DFT results

r²SCAN predicts that eta carbide (Fe2C) has a crystallographic density D_x of 7.24 g/cm³, a ΔE vs. competing phases of 199 meV atom⁻¹, a cohesive energy of the solid of 5.45 eV atom⁻¹ and a D(E_F) of 0.53 per eV per atom. Experiment gives Fe2C (phase not stated) a density of 7.185 g/cm³ (X-ray). GGA-PBEsol gives Sr2PdSiC6 [P-6m2, hexagonal] (wavelength: 633, thickness: 10) a b* of 24, a chroma √(a*² + b*²) of 24, a solar absorptance α_s (flat surface) of 43 %, a T_vis (daylight, 10 nm thick film) of 64 %, a hyperbolic window width ΔE of 0.51 eV and a polarization-dependent reflectance difference (633 nm) of 42 points. r²SCAN predicts that Nb4NiSn2Si [I4/mcm, tetragonal] has an enthalpy of formation of -0.40 eV atom⁻¹. HSE06 gives KBeBr2Cl [C2/m, monoclinic] a calculated minimum direct band gap of 5.85 eV. r2SCAN+rVV10 gives LiSb5S8 [P-1, triclinic] an enthalpy of formation of -0.45 eV atom⁻¹. GGA-PBEsol gives Dy5ZrS8 [Immm, orthorhombic] a crystallographic density D_x of 6.12 g/cm³ and a D(E_F) of 0.34 per eV per atom. r²SCAN predicts that HfZrAs [I4/mmm, tetragonal] has a net spin moment of 0.00 μ_B/atom. r²SCAN gives Sr2MgO2F2 [I4/mmm] an enthalpy of formation of -3.42 eV atom⁻¹. r2SCAN+rVV10 predicts that Li3Y4Ir2I6 [Pm, monoclinic] has a crystallographic density D_x of 5.75 g/cm³, a cohesive energy of the solid of 4.30 eV atom⁻¹ and a D(E_F) of 0.368 per eV per atom. r²SCAN gives Lu3In3SiF22 [Fm-3m, cubic] a cell volume per atom of 16.3 Å^3/atom. r2SCAN+rVV10 predicts that TaCo2Si2 [I4/mmm] has an enthalpy of formation of -0.43 eV atom⁻¹. GGA-PBEsol predicts that HfTaH4 [P4/mmm, tetragonal] has a bulk resistivity at room temperature of 23.6 μΩ cm. PBEsol with the coupling to phonons predicts that Y3Ge5 [P-62m, hexagonal] has a linear specific heat coefficient of 11.72 mJ/(mol K²). r²SCAN predicts that RbZn2Cl5 [P31m, trigonal] has an enthalpy of formation of -1.62 eV atom⁻¹. r²SCAN gives Li2CaSiO4 [I-42m] a total (electronic + ionic) dielectric constant of 9.2. r2SCAN+rVV10 predicts that Au5Ga4Sb3 [R-3m, rhombohedral] has a hyperbolic window width ΔE of 0.00 eV, a chroma √(a*² + b*²) of 2, a L* of 91, a colour coordinate a* of 1, a b* of 2 and a lowest plasma energy ħω_p over all polarisations of 4.60 eV. r²SCAN predicts that ScF3 [P4/mbm, tetragonal] has a net spin moment of 0.00 μ_B/atom. at 0 K, r2SCAN predicts that K2MoO3(TeO3) [R3m, rhombohedral] has a largest clamped electro-optic coefficient of 17.48 pm/V, a constant-strain EO figure of merit n³r in the most favorable direction of 135.3 pm/V and a highest ratio of constant-strain n³r to relative permittivity along the field of 11.63 pm/V. r²SCAN predicts that sudburyite (PdSb) [P63/mmc] has a solar absorptance α_s (flat surface) of 28 %, a plasmonic FOM (−Re ε/Im ε) at 800 nm of 0.79, a reflectance at 800 nm of 73 %, a T_vis (daylight, 10 nm thick film) of 29 % and a polarization-dependent reflectance difference (800 nm) of 11 points. r²SCAN gives Ti2NbO2N3 [Cmcm] an optical dielectric constant calculated with r2SCAN of 9.30. r²SCAN predicts that K2Na(IO3)3 [P3c1, trigonal] has a crystallographic density D_x of 3.99 g/cm³, a ΔE vs. competing phases of 17 meV atom⁻¹ and a cohesive energy of the solid of 3.11 eV atom⁻¹. r²SCAN predicts that SrNiZnSi [Cmcm] has a hyperbolic window width ΔE of 0.00 eV, a chroma √(a*² + b*²) of 15, a L* of 79, a colour coordinate a* of 1, a b* of 15 and a lowest plasma energy ħω_p over all polarisations of 4.34 eV. r2SCAN+rVV10 predicts that BaSi2 [P6/mmm, hexagonal] has an enthalpy of formation of -0.43 eV atom⁻¹. In the lab, BaSi2 (Pnma) shows a formation enthalpy of -36.6 kcal/mol, or -0.529 eV/atom (298 K). r2SCAN+rVV10 gives ScSe [P63/mmc, hexagonal] a largest atomic magnetic moment of 0.32 μB, a J_s of 0.00 T, an abs(P(E_F)) of 0.0 % and an energy by which FM order is favored over the best competing order of -15.2 meV per magnetic atom. r²SCAN predicts that PdRhO2 [R-3m, rhombohedral] has an unscreened plasma frequency ω_p from the r²SCAN functional of 3.38 eV, a 300 K resistivity of 8-nm-wide square nanowires calculated with the r²SCAN functional of 15.6 μΩ cm, an electrical resistivity due to phonon scattering at 77 K, calculated with Ziman's formula and the r2SCAN functional of 2.56 μΩ cm, a phonon-limited temperature coefficient of resistivity α (r2SCAN, 300 K) of 0.36 % per K, a τ_Drude (300 K, r2SCAN) of 31.6 fs and a resistivity anisotropy ρ_max/ρ_min (r2SCAN) of 259.58. PBEsol, harmonic gives B2 ScIr [Pm-3m] a lowest Γ-point optical phonon frequency (PBEsol, negative if imaginary) of 212 1/cm, a PBEsol maximum zone-center phonon frequency without the nonanalytic term of 212 1/cm, a lowest phonon frequency at cell-doubling q-points (PBEsol, negative if imaginary) of 111 1/cm, a PBEsol frequency of the most unstable phonon mode (negative, or 0 if no mode is unstable) of 0 1/cm, a maximum lattice vibrational frequency at the PBEsol level of 350 1/cm and a mean vibrational frequency calculated with the PBEsol functional of 181 1/cm. r²SCAN gives CrB-type ScSi [Cmcm, orthorhombic] a cell volume per atom of 18.1 Å^3/atom. r²SCAN predicts that InBr [Fm-3m] has an electron band mass of 0.29 m0. r²SCAN gives Ra2SrCl6 [P-6, hexagonal] an ion-clamped dielectric constant of 3.07. r2SCAN, from the optical spectrum gives CaCu2Si2 [I4/mmm, tetragonal] a plasma frequency of the Drude term of 5.95 eV. phonons alone in r2SCAN, at 300 K gives AcNiGe2Si [I4mm, tetragonal] a r2SCAN electron mean free path at 300 K of 15.3 nm. r²SCAN gives NiGa5 [I4/mcm] an α_V/3 at 300 K (r2SCAN, full QHA) of 21.3 ppm/°C and a r2SCAN phonon-mode CTE compensation ratio −α_neg/α_pos at 300 K of 0.0 %.